Calculated properties

BN (space group F-43m), in shear on (111) along [11-2], other stresses relaxed by r2SCAN → shear-induced dilatation at 1.4% shear strain 0.0 %, shear-induced dilatation at 3.5% shear strain 0.0 %, shear-induced dilatation at 7% shear strain 0.1 %, shear-induced dilatation at 10.5% shear strain 0.2 %, shear-induced dilatation at 14% shear strain 0.3 %, shear-induced dilatation at 17.5% shear strain 0.4 %
reaction IrCp(CO)2* + H* → Ir(CO)2* + CpH* on Ir(111) by harmonic transition-state theory on optB88-vdW//rev-vdW-DF2 (remark: the same calculation in rev-vdW-DF2 missed its lab check on barriers; the saddle is only one stage's, and another may be higher; a lower path, on which other bonds change too, may exist; DFT didn't follow the whole path) → log10 of the forward rate coefficient in s⁻¹ per surface site at 200 °C, for unit coverages of the reactants 1.4, log10 of the forward rate coefficient in s⁻¹ per surface site at 300 °C, for unit coverages of the reactants 3.6, log10 of the forward rate coefficient in s⁻¹ per surface site at 400 °C, for unit coverages of the reactants 5.0, log10 kb (s⁻¹ per site, unit coverages) at 300 °C 4.6
the 180° domain wall on (010) in polar orthorhombic (Pca21) HfO2, with the tetragonal pattern kept and the polar layers shifted by half a cell, at +2% biaxial strain across the polar axis by r²SCAN+rVV10 → avg. Hf bond length, mid-domain 2.163 Å, lav(Hf), domain wall 2.144 Å, average Hf bond length in the activated state for wall propagation 2.155 Å
HMe-amd adsorbed on Ru/Si-terminated CsCl-type RuSi(110), HMe-amd: N,N'-dimethylacetamidine by rev-vdW-DF2 (remark: this method missed its lab check) → adsorbate binding energy (negative = attractive) -1.33 eV, ΔE_form with CH₄, NH₃ and H₂ gases as the energy reference 3.22 eV